Computed values

SCAN gives GeSSe [P-3m1, No. 164] (remark: doubtful: it includes the strain energy of another functional's geometry) a formation energy of -0.17 eV/atom.
PBE+U gives Mn2K2Sb2O7 [P-3m1, No. 164] a formation energy of -1.84 eV/atom.
TPSS gives FeCrV2 [P4/mmm, No. 123] (remark: doubtful: it includes the strain energy of another functional's geometry) a formation energy of -0.16 eV/atom.
WC gives Sn6Ni2Co [P-3m1, No. 164] (remark: doubtful: it includes the strain energy of another functional's geometry) a formation energy of -0.18 eV/atom.
PBE+D3(BJ) gives Sn2SSe3 [P3m1, No. 156] a formation energy of -0.41 eV/atom.
PET-OMat-S (machine-learned potential) gives PtTe [Fm-3m, No. 225] a formation energy of -0.18 eV/atom.
PET-OMat-S (machine-learned potential) gives AlSc2Y2N5 [R3m, No. 160] a formation energy of -1.63 eV/atom.
PBE+D3(BJ) predicts that Sn3SiGe4 [P3m1, No. 156] has a formation energy of 0.09 eV/atom.
rSCAN gives NbZrHf2O8 [Pmm2, No. 25] (remark: doubtful: it includes the strain energy of another functional's geometry) a formation energy of -3.54 eV/atom.
PBEsol gives BeCdSeTe [P3m1, No. 156] a formation energy of -0.45 eV/atom.
LAK predicts that CsRbTiF6 [P3m1] (remark: doubtful: it includes the strain energy of another functional's geometry) has a formation energy of -3.62 eV/atom.
PBEsol predicts that Sn3S2Se [P-3m1, No. 164] has a formation energy of -0.46 eV/atom.